DFT results

Task: estimate the scalar-relativistic ωB97M-V result for an isolated pair of neutral Zn and Os atoms (lowest electronic state found, relative to the separate atoms) (remark: not checked against measurements; lacks spin-orbit coupling, which matters here).
Answer: E_int at R = 1 Å 164.9 eV, E_int at R = 1.1 Å 103.2 eV, E_int at R = 1.2 Å 65.47 eV, E_int at R = 1.3 Å 42.22 eV, E_int at R = 1.4 Å 27.70 eV and E_int at R = 1.5 Å 18.05 eV

Task: estimate the a collision-limit estimate on ωB97M(2)//PBE0-D3(BJ) result for the gas-phase reaction GeMe3(SiCl3) → GeMe3 + SiCl3 (remark: not checked against measurements).
Answer: upper-limit estimate of log10(k_∞ / s⁻¹) at T = 200 °C -17.0, upper-limit estimate of log10(k_∞ / s⁻¹) at T = 300 °C -10.6 and upper-limit estimate of log10(k_∞ / s⁻¹) at T = 400 °C -6.1

Q: What does PBE0-D3(BJ)//ωB97X-D3(BJ) give for gaseous Ni(MeCp)(allyl) (name: (allyl)(methylcyclopentadienyl)nickel) (remark: not checked against measurements)?
A: The adiabatic IE with rearrangement upon ionization is 6.62 eV and the electron affinity (adiabatic) is 0.39 eV.

Task: estimate the DFT-LDA result for perovskite-type SrTiO3 with 2 Nb on the Ti sublattice and 1 vacancy on the Sr sublattice per 4 formula units (lowest-energy config. found, stress = 0, SG C2, pseudocubic a ≤ b ≤ c) (remark: the same calculation in PBEsol on the r2SCAN+rVV10 structure missed its lab check).
Answer: optical relative permittivity parallel to a 6.14, ε_∞ (E ∥ b) 6.08 and optical dielectric constant along the c axis 6.01

Q: What does r2SCAN-D4/SMD//B3LYP-D4 give for the aqueous cleavage of the Si-O bond of Si(OSiH3)2(OH)-OSiH3 (a cluster model of SiO2) by H3PO4 with H3O⁺ (3 further explicit waters, etchant at 1 mol/L, its parts already together, an alternative to the lowest path found, associative path) (remark: this method missed its lab check)?
A: The Gibbs energy of activation at 25 °C taken as the largest increase from the reactants or any preceding minimum is 70.0 kJ/mol.

Q: What does ωB97M-V//ωB97X-D3(BJ) give for the gas-phase dissociation Zr(NMe2)2⁺ → Zr(NMe2)⁺ (rearranged) + NMe2 (remark: not checked against measurements)?
A: The ΔE of dissociation at 0 K is 4.01 eV.

Q: What does RPBE give for Si3N4 (P63/m) (β-Si3N4-type phase, compressive loading in the [0001] direction, remaining stresses relaxed to zero) (remark: not checked against measurements; in r2SCAN an instability sets in before the peak)?
A: The ideal strength in compression (first peak of true stress vs. strain) is 228.6 GPa and the engineering compressive strain at the ideal compressive strength is 25 %.

Task: estimate the DFT (r2SCAN) result for interstitial fluorine in amorphous indium gallium zinc oxide (In:Ga:Zn = 2:1:3) (fluoride site in the -1 state, F–cation distances 1.94 Å (Zn) and 2.35 Å (In), E_F at the CB edge, ref. ½F2) (remark: a learned potential made the glass; not checked against measurements; one site in one model).
Answer: energy required to form the defect in charge state -1 -2.82 eV

Q: What does r2SCAN on HSE06 geometries give for Ga_In in cubic In2O3 (charge +1, spin 1/2, on the In site with 6 O at a mean 2.18 Å, about C1 symmetry, nucleus: In with 6 O at 2.12 to 2.23 Å, 2.23 Å from the atom with the most spin)?
A: The C_Q(¹¹⁵In) is -105 MHz and the spin-up minus spin-down electron count in the atom's Voronoi cell is -0.008 electrons.

Q: What does r2SCAN-D4//ωB97X-D3(BJ) give for gaseous TeCl2 (name: tellurium dichloride) (remark: this method's mean absolute error is over its lab check's limit)?
A: The electron affinity (adiabatic) is 2.81 eV.

Q: What does r2SCAN+rVV10 give for wurtzite Zn0.67Mg0.33O with Be on 16.7% of the cation sites (stress-free, one quasi-random Zn24Mg16Be8O48 cell) (remark: not checked against measurements)?
A: The thickness-mode electromechanical coupling coefficient kt² is 11.6 %.

Task: estimate the ωB97M-V//ωB97X-D3(BJ) result for the gas-phase dissociation AlCpCl⁺ → AlCp + Cl⁺ (remark: not checked against measurements).
Answer: ΔE of dissociation at 0 K 9.86 eV

Q: What does HSE06 on r2SCAN geometries give for a Zn atom (bonded to 4 O; 2.82 Å from the defect) at interstitial H (charge -1; as a hydroxyl; nearest metals In at 2.5 Å, In at 2.6 Å, In at 2.8 Å, Zn at 2.8 Å and Ga at 3.0 Å) in amorphous In-Ga-Zn-O (In:Ga:Zn = 1:1:2) (remark: such values missed their lab check; a learned potential made the glass; metals trap two of the electrons, and in HSE06 such forms are almost never as stable as charge +1; includes a lasting rearrangement of the glass; the sign means little, as η is near 1)?
A: The C_Q(⁶⁷Zn) is 15.1 MHz.

Q: What does HSE06 on r2SCAN geometries give for an In atom (bonded to 5 O; to 6 O without the defect; 3.92 Å from the defect) at interstitial H (charge -1; as a hydroxyl; nearest metals In at 2.6 Å, In at 2.6 Å, In at 2.7 Å, Ga at 2.8 Å and Ga at 2.9 Å) in amorphous In-Ga oxide (In:Ga = 3:1) (remark: such values missed their lab check, which had only other elements; a learned potential made the glass; it may ionize in a larger cell; metals trap two of the electrons, and in HSE06 such forms are almost never as stable as charge +1; the sign means little, as η is near 1)?
A: The ¹¹⁵In nuclear quadrupole coupling constant (C_Q) is -270 MHz.

Q: What does ωB97X-D3(BJ) give for the pre-reaction complex of the gas-phase ligand exchange TaF5 + Al(CH3)2Cl → TaClF4 + Al(CH3)2F (multiplicity: singlet)?
A: The Al–F distance (bond formed in the reaction) is 1.80 Å and the Al-F MBO (bond formed on reaction) is 0.60.

Q: What does detailed balance with unit sticking on optB88-vdW//rev-vdW-DF2 give for adsorbed SiHCl3 on Co/Si-terminated CoSi(100) (remark: the same calculation in rev-vdW-DF2 missed its lab check on binding energies; a pose with a barely broken bond is lower; some starts fell apart, so it may be short-lived)?
A: The desorption rate constant at 200 °C, log10(k/s⁻¹) is 4.6, the desorption rate constant at 300 °C, log10(k/s⁻¹) is 6.6 and the desorption rate constant at 400 °C, log10(k/s⁻¹) is 8.0.